DFT results

BiTeY (P4/nmm, no. 129) by r2SCAN+rVV10 -> share of sunlight that a flat surface absorbs 48 %, plasmonic quality −ε1/ε2 at 633 nm 0.00, reflectance at 633 nm 33 %
Ac2Se3SnTe4 (Cmcm, no. 63) by r2SCAN+rVV10 -> share of sunlight that a flat surface absorbs 46 %, plasmonic quality −ε1/ε2 at 633 nm 0.00, reflectance at 633 nm 36 %, transmittance of daylight through a film 10 nm thick 48 %, contrast of the reflectance between polarisations at 633 nm 11 points, ratio of the second-greatest to the greatest of the three principal plasma energies 1
As4BaNaRh4 (Cmmm, no. 65) by r2SCAN+rVV10 -> share of sunlight that a flat surface absorbs 52 %, plasmonic quality −ε1/ε2 at 1550 nm 0.14, reflectance at 1550 nm 61 %, contrast of the reflectance between polarisations at 1550 nm 8 points
Ba2Hg2Sr (P4/mbm, no. 127) by r2SCAN+rVV10 -> share of sunlight that a flat surface absorbs 38 %, plasmonic quality −ε1/ε2 at 555 nm 1.04, reflectance at 555 nm 62 %, transmittance of daylight through a film 10 nm thick 50 %, contrast of the reflectance between polarisations at 555 nm 9 points, ratio of the second-greatest to the greatest of the three principal plasma energies 0.94
SrIn4 (I4/mmm) by r²SCAN -> share of sunlight that a flat surface absorbs 36 %, plasmonic quality −ε1/ε2 at 350 nm 1.09, reflectance at 350 nm 69 %, transmittance of daylight through a film 10 nm thick 14 %, contrast of the reflectance between polarisations at 350 nm 0 points
BaPdRh (Imma, no. 74) by r²SCAN -> share of sunlight that a flat surface absorbs 47 %, plasmonic quality −ε1/ε2 at 633 nm 0.00, reflectance at 633 nm 53 %, transmittance of daylight through a film 10 nm thick 29 %, contrast of the reflectance between polarisations at 633 nm 6 points, mean ε2 of the transitions between bands from 800 to 2500 nm 25.6
MnP-type GePt (Pnma, no. 62) by r²SCAN -> share of sunlight that a flat surface absorbs 46 %, plasmonic quality −ε1/ε2 at 800 nm 0.00, reflectance at 800 nm 49 %, transmittance of daylight through a film 10 nm thick 21 %, contrast of the reflectance between polarisations at 800 nm 11 points, ratio of the second-greatest to the greatest of the three principal plasma energies 0.88
BaCdSb2 (I4/mmm, no. 139) by r2SCAN+rVV10 -> share of sunlight that a flat surface absorbs 55 %, plasmonic quality −ε1/ε2 at 532 nm 0.00, reflectance at 532 nm 35 %, transmittance of daylight through a film 10 nm thick 46 %, contrast of the reflectance between polarisations at 532 nm 7 points
CaZnAl (Imma) by r²SCAN -> share of sunlight that a flat surface absorbs 29 %, plasmonic quality −ε1/ε2 at 300 nm 0.31, reflectance at 300 nm 47 %, transmittance of daylight through a film 10 nm thick 30 %
InLi2Sn2 (I4/mmm, no. 139) by r²SCAN -> share of sunlight that a flat surface absorbs 14 %, plasmonic quality −ε1/ε2 at 300 nm 1.78, reflectance at 300 nm 71 %, transmittance of daylight through a film 10 nm thick 23 %
IrTe4Y5 (R-3m, no. 166) by r2SCAN+rVV10 -> share of sunlight that a flat surface absorbs 53 %, ratio of the second-greatest to the greatest of the three principal plasma energies 1, mean absorption of a small sphere in water from 400 to 700 nm 15.5 μm² per μm³
Ba3Nb16O23 (Cmmm, no. 65) by r²SCAN -> share of sunlight that a flat surface absorbs 60 %, transmittance of daylight through a film 200 nm thick 0.0 %, ratio of the second-greatest to the greatest of the three principal plasma energies 0.79, reflectance at 555 nm 39 %, plasmonic quality −ε1/ε2 at 555 nm 0.00, contrast of the reflectance between polarisations at 555 nm 6 points
CNb2Sn MAX phase by r²SCAN -> share of sunlight that a flat surface absorbs 40 %, plasmonic quality −ε1/ε2 at 532 nm 0.00, reflectance at 532 nm 44 %, transmittance of daylight through a film 10 nm thick 31 %, contrast of the reflectance between polarisations at 532 nm 19 points
Cd2NiSr (Cmcm, no. 63) by r²SCAN -> share of sunlight that a flat surface absorbs 36 %, plasmonic quality −ε1/ε2 at 532 nm 0.48, reflectance at 532 nm 59 %, transmittance of daylight through a film 10 nm thick 34 %, contrast of the reflectance between polarisations at 532 nm 16 points
AlMgPd (Pnma, no. 62) by r²SCAN -> share of sunlight that a flat surface absorbs 27 %, plasmonic quality −ε1/ε2 at 633 nm 1.08, reflectance at 633 nm 74 %, transmittance of daylight through a film 10 nm thick 32 %, contrast of the reflectance between polarisations at 633 nm 4 points
Pd2HfIn (Fm-3m) by r²SCAN -> share of sunlight that a flat surface absorbs 44 %, plasmonic quality −ε1/ε2 at 633 nm 0.41, reflectance at 633 nm 49 %, transmittance of daylight through a film 10 nm thick 49 %, contrast of the reflectance between polarisations at 633 nm 0 points, mean ε2 of the transitions between bands from 800 to 2500 nm 32.2
AsPd (P63/mmc, no. 194) by r²SCAN -> share of sunlight that a flat surface absorbs 28 %, plasmonic quality −ε1/ε2 at 532 nm 0.79, reflectance at 532 nm 66 %, transmittance of daylight through a film 10 nm thick 29 %, contrast of the reflectance between polarisations at 532 nm 4 points
Ge2Mg3Pt3Sb (I-4m2, no. 119) by r²SCAN -> share of sunlight that a flat surface absorbs 29 %, plasmonic quality −ε1/ε2 at 633 nm 2.30, reflectance at 633 nm 80 %, transmittance of daylight through a film 10 nm thick 64 %
Al4Sr (I4/mmm, no. 139) by r²SCAN -> share of sunlight that a flat surface absorbs 40 %, plasmonic quality −ε1/ε2 at 555 nm 0.00, reflectance at 555 nm 58 %, transmittance of daylight through a film 10 nm thick 13 %, contrast of the reflectance between polarisations at 555 nm 2 points, ratio of the second-greatest to the greatest of the three principal plasma energies 1
AlLi2Pd (F-43m, no. 216) by r²SCAN -> share of sunlight that a flat surface absorbs 16 %, plasmonic quality −ε1/ε2 at 633 nm 3.42, reflectance at 633 nm 87 %, transmittance of daylight through a film 10 nm thick 52 %
Pd2Sr (P63/mmc, no. 194) by r²SCAN -> share of sunlight that a flat surface absorbs 46 %, plasmonic quality −ε1/ε2 at 633 nm 0.00, reflectance at 633 nm 52 %, transmittance of daylight through a film 10 nm thick 26 %, contrast of the reflectance between polarisations at 633 nm 12 points, ratio of the second-greatest to the greatest of the three principal plasma energies 1
TiTa2S6 (P-31m) by r²SCAN -> share of sunlight that a flat surface absorbs 61 %, plasmonic quality −ε1/ε2 at 633 nm 0.00, reflectance at 633 nm 40 %, transmittance of daylight through a film 10 nm thick 52 %, contrast of the reflectance between polarisations at 633 nm 23 points, mean ε2 of the transitions between bands from 800 to 2500 nm 3.7
BrSiY (P-3m1, no. 164) by r2SCAN+rVV10 -> share of sunlight that a flat surface absorbs 49 %, plasmonic quality −ε1/ε2 at 633 nm 0.00, reflectance at 633 nm 52 %
LaPdSi3 (I4mm) by r²SCAN -> share of sunlight that a flat surface absorbs 42 %, plasmonic quality −ε1/ε2 at 300 nm 0.35, reflectance at 300 nm 54 %, transmittance of daylight through a film 10 nm thick 19 %, contrast of the reflectance between polarisations at 300 nm 7 points, ratio of the second-greatest to the greatest of the three principal plasma energies 1